Simulation summary

r2SCAN+rVV10 run on barium-doped HfO₂, monoclinic P21/c polymorph, 6.25% cation-site substitution, 3.12% of O sites vacant as compensation, epitaxially strained to the (001) plane of the polar phase at -2% biaxial strain, in its own lowest-energy orientation, single Hf₃₀Ba₂O₆₂ SQS (remark: the monoclinic phase is strongly distorted) finished: mean net Bader charge of Ba = 1.53 e, mean net Bader charge of Hf = 2.71 e, mean net Bader charge of O = -1.36 e